Calculated properties

ScGe2 (Cmcm) by r2SCAN -> unscreened plasma frequency 5.55 eV, r.m.s. Fermi speed 7.71 ×10⁵ m/s, interconnect figure of merit ρλ 13.1 ×10⁻¹⁶ Ω m², lowest free-carrier plasma energy 4.20 eV, maximum plasma frequency 6.62 eV, best-axis ρλ 9.65 ×10⁻¹⁶ Ω m²
IrSn2Y6 (P-62m) by r2SCAN -> unscreened plasma frequency 1.84 eV, r.m.s. Fermi speed 2.12 ×10⁵ m/s, interconnect figure of merit ρλ 36.4 ×10⁻¹⁶ Ω m², lowest free-carrier plasma energy 1.55 eV, maximum plasma frequency 2.31 eV, best-axis ρλ 25.3 ×10⁻¹⁶ Ω m²
CNb4P2 (P-62m) by r2SCAN -> unscreened plasma frequency 2.86 eV, r.m.s. Fermi speed 2.93 ×10⁵ m/s, interconnect figure of merit ρλ 19.3 ×10⁻¹⁶ Ω m², lowest free-carrier plasma energy 2.53 eV, maximum plasma frequency 3.44 eV, best-axis ρλ 13.3 ×10⁻¹⁶ Ω m²
WFeIr2 (Pmmm) by r2SCAN -> unscreened plasma frequency 6.15 eV, r.m.s. Fermi speed 5.92 ×10⁵ m/s, interconnect figure of merit ρλ 8.35 ×10⁻¹⁶ Ω m², lowest free-carrier plasma energy 5.01 eV, maximum plasma frequency 7.42 eV, best-axis ρλ 5.85 ×10⁻¹⁶ Ω m²
Fe15ZnAl4 (P4/mmm) by r2SCAN -> unscreened plasma frequency 3.70 eV, r.m.s. Fermi speed 3.87 ×10⁵ m/s, interconnect figure of merit ρλ 16.1 ×10⁻¹⁶ Ω m², lowest free-carrier plasma energy 3.31 eV, maximum plasma frequency 3.88 eV, best-axis ρλ 14.3 ×10⁻¹⁶ Ω m²
AgRhSc6 (I4/mmm) by r2SCAN -> unscreened plasma frequency 2.03 eV, r.m.s. Fermi speed 2.32 ×10⁵ m/s, interconnect figure of merit ρλ 31.3 ×10⁻¹⁶ Ω m², lowest free-carrier plasma energy 0.89 eV, maximum plasma frequency 2.41 eV, best-axis ρλ 23.1 ×10⁻¹⁶ Ω m²
GePtSc (P63mc) by r2SCAN -> unscreened plasma frequency 4.84 eV, r.m.s. Fermi speed 5.55 ×10⁵ m/s, interconnect figure of merit ρλ 12.9 ×10⁻¹⁶ Ω m², lowest free-carrier plasma energy 4.79 eV, maximum plasma frequency 4.87 eV, best-axis ρλ 12.4 ×10⁻¹⁶ Ω m²
Mg4PdAu5 (P4/mmm) by r2SCAN -> unscreened plasma frequency 7.23 eV, r.m.s. Fermi speed 10.7 ×10⁵ m/s, interconnect figure of merit ρλ 10.7 ×10⁻¹⁶ Ω m², lowest free-carrier plasma energy 7.15 eV, maximum plasma frequency 7.39 eV, best-axis ρλ 10.5 ×10⁻¹⁶ Ω m²